α-aluminum fluoride (space group R-3c, #167), Cu at the Al position by DFT (r2SCAN) (remark: this charge state isn't settled) => distance from the Cu atom to its nearest neighbour, F (charge +1) 1.85 Å, displacement of the Cu atom from the lattice site (charge +1) 0.00 Å
rutile magnesium fluoride, Cu at the Mg position by DD-RSH-CAM (remark: this charge state isn't settled) => distance from the Cu atom to its nearest neighbour, F (charge -3) 2.30 Å, displacement of the Cu atom from the lattice site (charge -3) 1.48 Å
calcium fluoride (CaF2) (space group Fm-3m, #225), interstitial Cu by DFT (r2SCAN) (remark: this charge state isn't settled) => distance from the Cu atom to its nearest neighbour, F (charge +2) 1.98 Å, distance from the Cu atom to its nearest neighbour, F (charge +1) 2.28 Å